DFT results

[PET-OMat-S (machine-learned potential)] InGaAl2P4 in P3m1, biaxially strained by +3% in the (0001) plane: wavenumber of the lowest-lying optical phonon at the Brillouin zone centre (negative if imaginary) = 56.72 1/cm
[PBE+U] NiTeO3F in P21/c: heat of formation = -1.56 eV per atom
[r²SCAN+rVV10] YScInN3 in Imm2, +3.6% shear strain between [001] and [100] (remark: doubtful): hole effective mass (harmonic mean over directions) = 0.622 m_e
[PBE] Ga6PAs2Sb3 in Pm, ε = +1.5% along [001], all other strain components zero: strain energy = 1.715 meV/atom, axial stress under uniaxial loading (tensile positive) = 1.533 GPa
[PBE] BaPd2PAs in P4/mmm, biaxially strained by +3% in the (001) plane: mean atomic volume = 22.9 Å3/atom
[PBEsol] CaSc2Sn2 in P4mm: heat of formation = -0.29 eV per atom
[PBEsol] ordered Ga0.2Al0.8P in R3m: heat of formation = -0.54 eV per atom
[PBEsol] RbNaH2O2 in Pm, -3% uniaxial strain along [001]: first-shell Rb bond distance (max.) = 3.391 angstrom, mean lateral strain ε_lat = 0.321 %